Q: What does r2SCAN+rVV10 give for Cu₂MgSiTe₄ (I4̄)?
A: The atomic volume is 27.4 Å³/atom.

Q: What does r²SCAN give for La₂MgCo₂ (P4/mbm)?
A: The atomic volume is 24.0 Å³/atom.